First-principles data

formula & space group & case & method & remark & result & measured \\
\hline
tetragonal ZrO$_{2}$ & - & Pt replacing Zr (PtZr) & r2SCAN with HSE06 band edges & spin-orbit coupling matters here, and is left out; less sure for a partly filled d or f shell; a charge may not be stable; the host's gap may be too narrow & (+5/+4) level relative to the valence band maximum 0.66 eV; (+5/+4) level's depth below the conduction band minimum 5.04 eV; (+4/+3) level relative to the valence band maximum 0.83 eV; (+4/+3) level's depth below the conduction band minimum 4.87 eV & - \\
rhenium substituting for molybdenum next to one hydrogen adatom in free-standing monolayer 2H-MoSe$_{2}$ & - & - & r2SCAN+rVV10 & the same atoms are lower as another defect; such values missed their lab check & (+2/+1) level relative to the valence band maximum -0.07 eV; (+2/+1) level's depth below the conduction band minimum 1.64 eV; CTL (+2/+1) w.r.t. vacuum -5.65 eV; (+1/0) level relative to the valence band maximum 0.38 eV; (+1/0) level's depth below the conduction band minimum 1.19 eV; CTL (+1/0) w.r.t. vacuum -5.20 eV & - \\
monoclinic Al$_{7}$ScN$_{8}$ & Cm, No. 8 & Si interstitial (Si$_\text{i}$), an ordered alloy & DFT-HSE06 & a lower state may be missing; not converged with the cell's size; the host's gap may be too narrow; this method missed its lab check & (-1/-2) level relative to the valence band maximum 4.21 eV; (-1/-2) level's depth below the conduction band minimum 1.16 eV & - \\
Si-I & - & Fe at a substitutional site (FeSi), net spin 3 μB at charge +1 and 4 μB at charge 0 & DD-r2SCAN & the spin is unsure & (+1/0) level relative to the valence band maximum 0.13 eV; (+1/0) level's depth below the conduction band minimum 1.02 eV & Si (Fd-3m): defect level above the valence band 0.39 eV (for Fe, donor, deep), defect level below the conduction band 0.72 eV (for Fe, 300 K, donor) \\
monoclinic HfO$_{2}$ & - & F replacing O neighboring an O vacancy defect (FO–VO), on the O site with 4 Hf neighbours at a mean 2.20 Å and the O site with 3 Hf neighbours at a mean 2.08 Å, net spin 0 μB at charge +1 and 1 μB at charge 0 & DFT-HSE06 & - & (+1/0) level relative to the valence band maximum 5.01 eV; (+1/0) level's depth below the conduction band minimum 0.71 eV & - \\
tetragonal ZrSiO$_{4}$ & I4$_{1}$/amd, No. 141 & Cu interstitial (Cu$_\text{i}$) & DFT-HSE06 & a lower state may be missing; the carriers may be the host's own; less sure for a partly filled d or f shell; the host's gap may be too narrow; this method missed its lab check & (+2/+1) level relative to the valence band maximum 2.14 eV; (+2/+1) level's depth below the conduction band minimum 4.31 eV; (+1/-1) level relative to the valence band maximum 5.71 eV; (+1/-1) level's depth below the conduction band minimum 0.74 eV & - \\
Ti_ad on free-standing ML β-As & - & - & DFT-HSE06 & depends on the cell's size; such values missed their lab check & (+1/0) level relative to the valence band maximum 0.62 eV; (+1/0) level's depth below the conduction band minimum 1.65 eV; CTL (+1/0) w.r.t. vacuum -5.24 eV & - \\
monoclinic ZnGaInO$_{4}$ & P2/m, No. 10 & oxygen divacancy (VO–VO), with its cations ordered, on the O site with 3 In + 1 Zn neighbours at a mean 2.12 Å and the O site with 3 In + 1 Zn neighbours at a mean 2.12 Å, net spin 1 μB at charge +1 and 0 μB at charge 0, in a metastable form at charge 0 & DFT-HSE06 & one charge is never the lowest (negative U) & (+1/0) level relative to the valence band maximum 2.97 eV; (+1/0) level's depth below the conduction band minimum 0.05 eV & - \\